Calculated properties

Compound, Symmetry, System, Functional, Remark, Result, experiment
HgMnSeTe, "P3m1, #156", -, GGA-PBEsol, not the ground state, net magnetic moment μ 1.2 μB/atom, -
ZrHf2CN2(10-10) slab, "P-3m1, #164", 8.4 Å film, optB88-vdW, -, E_vac − EF 4.1 eV, -
W3TaSi8, "P4/mmm, #123", "Nb substituting for W (site 2 of 2), 1 in 6", vdW-DF-cx, doubtful: it includes the strain energy of another functional's geometry, substitutional energy -0.5 eV, -
TaNbN, P3m1, "neutral Nb-on-Ta antisite, 27-atom cell", GGA-PBEsol, -, density of states N(E) averaged over approximately EF ± 0.4 eV 0.430 states/eV per atom, -
Ga4AsSb3(010) slab, "Cm, #8", 6.4 Å film, GGA-PBEsol, -, IP 4.7 eV, -
TiZrSi4(010) slab, "Amm2, #38", 5.4 Å film, DFT-LDA, doubtful: it includes the strain energy of another functional's geometry, surface energy σ 2.4 J m⁻², -
Sr2CuO3, Immm, "(001) surface, 6.3 Å film", GGA-PBEsol, -, E_vac − EF 2.1 eV, -
L10 CoPt, P4/mmm, "(110) surface, 9.4 Å film", GGA-PBE, -, density of states N(E) averaged over approximately EF ± 0.2 eV 1.396 states/eV per atom; largest atomic spin magnetic moment 2.063 Bohr magnetons, -
ZrHfSr2O6(100) slab, "I4/m, #87", 8.7 Å film, r²SCAN, -, electron affinity χ 2.0 eV, -
WZn6TeN8, "Pm, #6", "C substituting for N (site 3 of 6), 6.25% C", r²SCAN, -, unit cell dimension a 5.378 angstrom; unit-cell edge length b 6.508 angstrom; unit-cell parameter c 5.708 angstrom; average nearest-neighbor distance at the 4-coordinate dopant site 2.043 angstrom; ΔV/V (per-atom volumes) 0.585 %, -
Al2GaIn2P5(11-20) slab, "R3m, #160", 4.0 Å film, revPBE+D3(BJ), -, electron affinity χ 3.7 eV, -
wolframite-type TaScO4(001) slab, "P2/c, #13", 5.1 Å film, HSE03, -, calculated lowest direct bandgap 4.146 eV, -
CaCu5-type Ni5Y, -, -, vdW-DF-cx, doubtful: it includes the strain energy of another functional's geometry, ΔEf -0.3 eV atom⁻¹, "formation enthalpy -0.353 eV/atom (298 K, aluminium solution calorimetry)"
InBi2SbTe6, "Pm, #6", "freestanding sheet, 2 layers", PET-OMAD-S+D3(BJ) (machine-learned potential), -, cleavage energy Ecl 0.8 J m⁻², -
Bi4GaIn3(001) slab, "I-42m, #121", 9.8 Å film, PET-OMat-S (machine-learned potential), -, surface energy σ 0.1 J m⁻², -
PbMgLi2, "Fm-3m, #225", "neutral Li vacancy defect, 32-atom cell", PBEsol+D3(BJ), doubtful, density of states N(E) averaged over approximately EF ± 0.4 eV 0.252 states/eV per atom, -
AlSb, -, "(110) thin film, about 8 Å thick", revPBE, -, calculated E_gap 0.0 eV, -
Hf2GeSiO8, "I-4, #82", "neutral Hf vacancy defect (site 2 of 2), 24-atom cell, from the pure elements", GGA-PBE, -, defect formation energy 17.3 eV, -
Ba2MnMoO6, I4/mmm, -, GGA-PBE, -, unit cell dimension a 5.831 angstrom; unit-cell parameter c 8.247 angstrom, -
ScInN2, R-3m, "(11-20) surface, 9.8 Å film", GGA-PBEsol, -, IP 4.3 eV, -
Al3PAs2, Imm2, "Te substituting for P, 1 in 5", LAK, doubtful: it includes the strain energy of another functional's geometry, substitutional energy 2.2 eV, -
WMoSe4, "P-3m1, #164", "neutral Se antisite on the Mo site, 36-atom cell", DFT-LDA, doubtful, total spin moment per cell 0.000 Bohr magnetons; largest atomic spin magnetic moment 0.000 Bohr magnetons, -
Si2GeSn, Cm, -, SevenNet-0 (machine-learned potential), -, cell volume per atom 24 Å3/atom, -
GaInSc2O6, "R3, #146", "neutral Sc vacancy defect (site 2 of 2), 40-atom cell", GGA-PBE, -, total spin moment per cell 3 Bohr magnetons; largest atomic spin magnetic moment 0.540 Bohr magnetons, -